Calculated properties

When Fe7As (space group Im-3m) is calculated with r2SCAN, the heat of formation is 0.0 eV atom⁻¹.